elementary step AlCl3* → AlCl2* + Cl* on NiAl(110) (Al/Ni termination) precovered with 3.7 cyclopentadienyl (Cp) per nm², supercell area of 1.64 nm²; r2SCAN+rVV10//rev-vdW-DF2 (remark: the same calculation in rev-vdW-DF2 missed its lab check on clean surfaces' barriers; the saddle has no imaginary mode on a rigid slab; it binds differently on the clean surface; the clean surface's cell may differ in width); transition-state energy relative to that on the clean surface, both referenced to the gas phase: 1.29 eV